Computed values

ScGaAl2 (space group P4/mmm) was studied in r2SCAN, where its width of the hyperbolic range of photon energy equals 0.00 eV, its chroma C* equals 3, its lightness L* equals 84, its redness a* equals -3, its yellowness b* equals -2 and its least plasma energy over polarisations equals 5.95 eV.
Sr2As (space group I4/mmm) was studied in r2SCAN, where its width of the hyperbolic range of photon energy equals 0.25 eV, its chroma C* equals 10, its lightness L* equals 60, its redness a* equals 0.00, its yellowness b* equals -10 and its share of sunlight that a flat surface absorbs equals 72 %.
ZrSnTe (space group P4/nmm) was studied in r2SCAN, where its width of the hyperbolic range of photon energy equals 0.41 eV, its chroma C* equals 1, its lightness L* equals 75, its redness a* equals 1, its yellowness b* equals 0.00 and its least plasma energy over polarisations equals 0.81 eV.
potarite (PdHg) (space group P4/mmm) was studied in r2SCAN, where its width of the hyperbolic range of photon energy equals 0.00 eV, its chroma C* equals 1, its lightness L* equals 76, its redness a* equals -1, its yellowness b* equals 0.00 and its least plasma energy over polarisations equals 5.97 eV.
Within r2SCAN, CaSiB (space group P-6m2) is found to have a width of the hyperbolic range of photon energy of 0.09 eV, a chroma C* of 6, a lightness L* of 56, a redness a* of 3, a yellowness b* of -5 and a least plasma energy over polarisations of 4.16 eV.
Within r2SCAN, MgHgPb (space group F-43m) is found to have a width of the hyperbolic range of photon energy of 0.00 eV, a chroma C* of 9, a lightness L* of 89, a redness a* of -7, a yellowness b* of 6 and a least plasma energy over polarisations of 4.71 eV.
Within r2SCAN+rVV10, Ca2As (space group I4/mmm) is found to have a width of the hyperbolic range of photon energy of 0.00 eV, a chroma C* of 9, a lightness L* of 59, a redness a* of 2, a yellowness b* of -9 and a share of sunlight that a flat surface absorbs of 70 %.
Within r2SCAN, CaZnAl2 (space group Cmcm) is found to have a width of the hyperbolic range of photon energy of 0.00 eV, a chroma C* of 4, a lightness L* of 83, a redness a* of 0.00, a yellowness b* of -4 and a least plasma energy over polarisations of 3.51 eV.
Within r2SCAN, Li2NiSn (space group F-43m) is found to have a width of the hyperbolic range of photon energy of 0.00 eV, a chroma C* of 13, a lightness L* of 73, a redness a* of 12, a yellowness b* of 3 and a least plasma energy over polarisations of 6.57 eV.
Within r2SCAN, LiY2Si2 (space group P4/mbm) is found to have a width of the hyperbolic range of photon energy of 0.00 eV, a lightness L* of 72 and a least plasma energy over polarisations of 2.49 eV.
Li2MgIn3 (space group Pmma) was studied in r2SCAN, where its width of the hyperbolic range of photon energy equals 0.00 eV, its chroma C* equals 6, its lightness L* equals 92, its redness a* equals -1, its yellowness b* equals 6 and its least plasma energy over polarisations equals 6.16 eV.
ZrCuSb (space group P6_3/mmc) was studied in r2SCAN, where its width of the hyperbolic range of photon energy equals 0.00 eV, its chroma C* equals 2, its lightness L* equals 77, its redness a* equals -1, its yellowness b* equals 2 and its least plasma energy over polarisations equals 2.52 eV.
Within r2SCAN, Ti7Fe16AlSi8 (space group Fm-3m) is found to have a width of the hyperbolic range of photon energy of 0.00 eV, a chroma C* of 5, a lightness L* of 77, a redness a* of 1, a yellowness b* of -5 and a least plasma energy over polarisations of 1.62 eV.
NiAs-type platinum monobismuthide was studied in r2SCAN, where its width of the hyperbolic range of photon energy equals 0.00 eV, its chroma C* equals 8, its lightness L* equals 86, its redness a* equals 0.00, its yellowness b* equals 8 and its least plasma energy over polarisations equals 6.55 eV.
Within r2SCAN+rVV10, ScCuAsP (space group P4/nmm) is found to have a width of the hyperbolic range of photon energy of 0.35 eV, a chroma C* of 4, a lightness L* of 77, a redness a* of 3, a yellowness b* of 2 and a least plasma energy over polarisations of 1.61 eV.
NaBaNiGe (space group Cmcm) was studied in r2SCAN, where its width of the hyperbolic range of photon energy equals 0.00 eV, its chroma C* equals 12, its lightness L* equals 74, its redness a* equals -1, its yellowness b* equals 12 and its least plasma energy over polarisations equals 1.65 eV.